First-principles data

α-quartz SiO2 in P3221, Al on Si's site next to C on Si's site, charge -1, atom: C with 4 O at 1.32 to 1.43 Å, part of the defect
functional: r2SCAN ΔSCF
remark: such values missed their lab check
C 1s core-level binding energy shift relative to substitutional C on the Si site in charge state 0: -1.45 eV
C 1s BE shift due to initial-state effects, relative to the C-on-Si defect at q = 0: -1.46 eV
final-state relaxation contribution to the C 1s BE shift (reference: C on the Si sublattice at charge 0): 0.01 eV

bare Ru(0001), C atom (bonded to 3 H and C) of intact adsorbed BuSH, coverage 0.99 per nm²
functional: r2SCAN ΔSCF on r2SCAN+rVV10 geometries
remark: not checked against measurements; at best metastable, as a reacted form is lower; the hole is probably overscreened in this small cell
core-level C 1s binding-energy shift (relative to C bonded to 3 H and C in gaseous BuSH, after adding the adsorbate-free surface's work function): -0.82 eV
final-state (screening) part of the C 1s shift (relative to C bonded to 3 H and C in gaseous BuSH, after adding the adsorbate-free surface's work function): -1.62 eV